Simulation summary

According to PBEsol, Al3Pt2Y (space group P6/mmm, no. 191) has a calculated band gap Eg of 0.00 eV.

According to LDA, K3Rb3TeS2Se3 (space group R3, no. 146) has a calculated band gap Eg of 0.69 eV.

At the GW (G0W0 from HSE06) level, Zn4SSe2Te (space group Cm) shows a calculated band gap Eg of 2.53 eV.

At the LDA level, CuAl2 (space group I4_1/amd, no. 141) shows a calculated band gap Eg of 0.00 eV. Experimentally, CuAl2 (CuAl2 type, I4/mcm) has a band gap of 0 eV (a metal, no gap).

At the LDA level, Ta2W2Ru (space group C2/m) shows a calculated band gap Eg of 0.00 eV.

At the HSE12s level, Ru5Ta (space group Cmmm, no. 65) shows a calculated band gap Eg of 0.00 eV.

At the M11-L level, Be2PN3 (space group Cmc21) (at 2.5 GPa) shows a calculated band gap Eg of 5.38 eV.

At the r2SCAN level, Al3GaSbAs3 (space group R3m, no. 160) shows a calculated band gap Eg of 0.83 eV.

According to AM05, LiLaCaS3 (space group C2/m, no. 12) has a calculated band gap Eg of 1.58 eV.

At the HSE06+D3(BJ) level, HgSbS3 (space group Cmc2_1, no. 36) shows a calculated band gap Eg of 0.00 eV.

At the N12 level, Hg3Cd3Se5Te (space group P3m1, no. 156) ((10-10) biaxial strain, ε = -1.5%) shows a calculated band gap Eg of 0.00 eV.

According to HISS, V3Ti2C4 (space group C2/m, no. 12) (pressurized to 12 GPa) has a calculated band gap Eg of 0.00 eV.

At the HSE06 level, CsCl3 (space group R-3m, no. 166) shows a calculated band gap Eg of 4.05 eV.

According to rVV10, TeSe2 (space group C2/m, no. 12) has a calculated band gap Eg of 0.00 eV.

According to r2SCANh, HgRb2Se (space group Fm-3m, no. 225) (in the Cs2HgSe lattice) has a calculated band gap Eg of 2.60 eV.

According to SCAN+rVV10, Hf2TiSSe5 (space group Cm) (at 3 GPa) (remark: doubtful: the gap is so narrow that the bands may be crossed or inverted) has a calculated band gap Eg of 0.06 eV.